V2Co2RhPt in #6 by AM05 (remark: doubtful: it includes the strain energy of another functional's geometry) -> mixing energy relative to V2Rh3Pt and V2Co3Pt in the Cmmm structure 7.827 meV atom⁻¹